## Hf5Rh6Pd in Immm
DFT (r2SCAN) results
unscreened free-electron (Drude) plasma energy: 3.52 eV
lowest bare plasma energy over all polarisations: 2.91 eV
position of the lowest plasmon resonance: 11.58 eV
fraction of incident sunlight absorbed by an opaque specimen: 47 %
T$_{lum}$ (film thickness 10 nm): 29 %
bandwidth of hyperbolic dispersion: 0.00 eV